Formula	Case	Functional	Remark	Result
amorphous InGaZnO4 of low density (5.24 g/cm³)	O atom (bonded to 1 In, 1 Ga and 1 Zn; 2.54 Å from the defect) at interstitial H (charge -1; as a hydroxyl; nearest metals Ga at 2.5 Å, In at 2.6 Å, In at 2.8 Å, In at 2.8 Å and In at 3.1 Å)	HSE06 on r2SCAN geometries	such values missed their lab check; a learned potential made the glass; metals trap two of the electrons, and in HSE06 such forms are almost never as stable as charge +1	quadrupole coupling C_Q of ¹⁷O 4.52 MHz
bare Cu(111)	ordered monolayer of the thiol C12H10S (R-SH → RS* + ½ H2, R = biphenyl-4-yl)	rev-vdW-DF2	not checked against measurements; without the metal adatoms that real thiolates bind; a small difference, which magnifies errors	reaction energy per added molecule (on going from 3.64 to 4.55 per nm², negative if favourable) -1.3 eV; reaction energy per added molecule (on going from 4.55 to 5.21 per nm², negative if favourable) 1.5 eV